Calculated properties

NaLi2BrI2 (I4/mmm, #139) by r2SCANh (remark: doubtful: it includes the strain energy of another functional's geometry) => energy of mixing from Na3BrI2 and Li3BrI2 in the I4/mmm structure 4.309 meV/atom